Calculated properties

## Cl-passivated Si(100)-2×1 with each dimer atom bonded to one Cl, reaction MoO2Cl2 → MoOCl* + O* + Cl* (in which further bonds part too, opening one of the surface's Si-Si bonds, with one of its O inserted into a bond of the surface), in-plane cell area 1.18 nm²
r2SCAN+rVV10 results
remark: other bonds change too
Mo-Si distance in the product between the atoms that were meant to bond: 3.16 Å
Cl–Si bond length of the newly formed bond in the product: 2.24 Å